r²SCAN gives AcCuOTe (P4/nmm) a cell parameter a of 4.291 angstrom, a c-axis length of 9.487 angstrom, a D_calc of 8.255 g/cm³ and a mean nearest-neighbor separation of 2.571 angstrom.
GGA-PBEsol predicts that SSr3Te2 (I4/mmm) has a cell parameter a of 4.550 angstrom, a c-axis length of 19.13 angstrom, a D_calc of 4.614 g/cm³ and a mean nearest-neighbor separation of 3.104 angstrom.
r²SCAN predicts that AlAs3Ga2InSb (Amm2) has a cell parameter a of 4.158 angstrom, a b-axis lattice constant of 8.367 angstrom, a c-axis length of 11.84 angstrom, a D_calc of 5.063 g/cm³, a mean nearest-neighbor separation of 2.529 angstrom and a minimum distance from In to its nearest neighbors of 2.590 angstrom.
r²SCAN predicts that pyrite-type ruthenium ditelluride (at 1 GPa) has a cell parameter a of 6.422 angstrom, a D_calc of 8.934 g/cm³, a mean nearest-neighbor separation of 2.659 angstrom, a minimum distance from Te to its nearest neighbors of 2.659 angstrom, a d_max from Te to its first coordination shell of 2.821 angstrom and a ΔV/V0 of -0.811 %. When RuTe2 (pyrite, Pa-3) at ambient pressure is measured, a = 6.39 Å and the density is 9.066 g/cm³.